First-principles data

Crystal, Space group, Case, Method, Remark, Result
InGaBAlAs4, "Pm, no. 6", -, GGA-PBEsol, -, bulk modulus 73 GPa
InGa3AsSb3, Cm, at 1.5 GPa, GGA-PBEsol, without LO-TO splitting, highest zone-center phonon 183 cm⁻¹
SnGa2Al2As2Se, "C2, no. 5", -, HSE, -, density 4.500 g/cm³; mean distance to the nearest neighbour 2.501 Å; lattice constant a 13.08 Å; lattice constant b 5.822 Å; lattice constant c 5.823 Å; β of the conventional cell 115.8 °
Cd3HgSeTe3, R3m, -, r2SCAN0, -, calculated smallest direct gap 1.734 eV
BiLi4RbCsSb, "Pmm2, no. 25", -, PBEsol+D3, -, lowest optical phonon at the zone centre (negative if imaginary) 37.62 cm⁻¹
AuCs4IBrCl, "P2/m, no. 10", -, rSCAN, doubtful: it includes the strain energy of another functional's geometry, energy of mixing from Cs4AuBr2Cl and Cs4AuI2Cl in the P2/m structure -0.138 meV/atom
Ag2PbSeTe2, Cmc21, -, GGA-PBEsol, -, volume 32 Å³ per atom
AlInO3, "P2_1/m, no. 11", -, optB88-vdW, -, calculated band gap 2.2 eV
Be4CdS2Se3, "Imm2, no. 44", uniaxial [010] strain of -1.5%, r²SCAN, -, static dielectric constant 9
Al2PtIr, "Pmmm, no. 47", -, MACE-MPA-0 (machine-learned potential), -, shear modulus (Hill average) 75.34 GPa; Young's modulus (Hill average) 204.7 GPa; Poisson's ratio (Hill average) 0.359; longitudinal speed of sound in a polycrystal 5.152 km/s; transverse speed of sound in a polycrystal 2.418 km/s; elastic Debye temperature 334.5 K
Ni2YbSi2, "I4/mmm, no. 139", "biaxial ε∥ = -1.5%, (100) plane", r²SCAN, -, "density of states within about 0.2 eV of the Fermi level 1.307 states/eV per atom; energy relative to the unstrained cell 5.162 meV/atom; mean in-plane stress, positive in tension -3.922 GPa"
Hf2ZrSSe5, "P3m1, no. 156", -, HSE06+D3(BJ), -, formation energy -1.6 eV per atom
In2Al2AsBi3, R3m, -, r²SCAN, "doubtful; metallic, and in good metals electrons carry most of the heat; the lattice part leaves out scattering by electrons, so may be too high", lattice thermal conductivity along the c axis at 300 K 3.546 W/(m K)
Ru4RhAl5, P4/m, -, PET-OMAD-S (machine-learned potential), -, lowest optical phonon at the zone centre (negative if imaginary) 130.2 cm⁻¹
MgHfPd2, Fm-3m, +2% biaxial strain in the (111) plane, r²SCAN, without LO-TO splitting, highest zone-center phonon 273 cm⁻¹
AlGaSb2, "R3m, no. 160", -, PET-OMAD-S (machine-learned potential), -, volume 29 Å³ per atom
Si5C, "I-4m2, no. 119", "biaxial ε∥ = +2.25%, (001) plane", OFR2, -, volume 17 Å³ per atom
AlPt2MgSc, "I-4m2, no. 119", -, GGA-PBEsol, -, volume 18 Å³ per atom
AlLaLi2O4, "I-42m, no. 121", "biaxial ε∥ = +0.8%, (110) plane", r2SCAN+D3(BJ), -, lowest optical phonon at the zone centre (negative if imaginary) 181.3 cm⁻¹; mean electronic relative permittivity 3.544; long-wavelength refractive index (mean over directions) 1.883
SnVTi2, "P4/mmm, no. 123", -, GGA-PBEsol, without LO-TO splitting, highest zone-center phonon 283 cm⁻¹
Pt2SnTiS7Te, "Cm, no. 8", -, GGA-PBEsol, -, volume 21 Å³ per atom
Ga3AlP4, R3m, -, optB86b-vdW, -, calculated band gap 1.6 eV
PdTi2Si2, "P4/mbm, no. 127", -, MS-B86bl, -, formation energy -0.8 eV per atom
CaCoMnGe2, I-4m2, -, DFT-LDA, -, volume 16 Å³ per atom
aluminum vanadate, "F-43m, no. 216", -, HSE, -, volume 21 Å³ per atom
Sn2Si3Ge5, "R3m, no. 160", applied [0001]–[1-100] shear of +1.5%, PET-OMAD-S (machine-learned potential), -, energy relative to the unstrained cell 0.459 meV/atom; shear stress 0.391 GPa
GaInAt6, "C2, no. 5", -, HSE06+D3(BJ), -, lowest optical phonon at the zone centre (negative if imaginary) 31.60 cm⁻¹
BaRbP, "P6_3/mmc, no. 194", -, GAM, -, elastic constant C13 15.58 GPa; elastic constant C33 26.66 GPa; elastic constant C44 23.14 GPa; Poisson's ratio (Hill average) 0.255; longitudinal speed of sound in a polycrystal 3.226 km/s; transverse speed of sound in a polycrystal 1.850 km/s
NbV2Au3, P4/mmm, on the lattice of NbV2Rh3, r²SCAN, -, mean distance to the nearest neighbour 2.659 Å; mean distance from the Au site to its 12 nearest neighbours 2.717 Å
LiKAl2S4, I-4, -, r²SCAN, doubtful, hole mass (harmonic mean over directions) 2.593 m_e
GaIn4AsP4, "R3m, no. 160", -, r²SCAN, -, electron effective mass 0.07 electron masses
Ga2AuAg3La2Mg2, "C2, no. 5", -, GGA-PBEsol, -, bulk modulus 69 GPa